DFT results

Formula & Symmetry & System & Functional & Remark & Relaxed ΔW_sep per Si atom (bulk-to-surface E_seg, negative if embrittling) [eV] & Relative change in relaxed cleavage energy compared with the pristine crystal [%] \\
\hline
Fe & Im-3m & cleavage through a sheet of Si on Fe sites in the (100) plane, 3.22 Si per nm² or 1 per 4 primitive cells of the plane, neutral cell, cut between atomic planes 1.39 Å apart & PBEsol & this method missed its lab check & -0.61 & -5.1 \\